Calculated properties

LAK on r²SCAN geometries gives a Ga atom (bonded to 4 O; 3.34 Å from the defect) at an O vacancy holding one H (charge -1; as H on metal; the missing O was bonded to 3 Ga; nearest metals Ga at 1.6 Å, Ga at 1.7 Å, Ga at 2.2 Å, Ga at 3.2 Å and Ga at 3.3 Å) in amorphous GaZnO_x (Ga/Zn = 5/1) (remark: such values missed their lab check; a learned potential made the glass; metals trap two of the electrons) a C_Q (e²qQ/h) of ⁷¹Ga of 16.9 MHz.